First-principles data

At the DD-PBE0 level, neutral Vac_V in MoV2TiO10 (space group #75) (28-atom supercell) shows a calculated widest gap near the Fermi level of 2.821 eV, a calculated gap between filled and empty levels of 2.821 eV and a net spin moment of the cell of 1 μB.
At the r2SCAN meta-GGA level, Si substituting for Ga in GaAl3Sb4 (space group P3m1) (1 in 4) shows a calculated widest gap near the Fermi level of 0.356 eV and a calculated gap between filled and empty levels of 0.000 eV.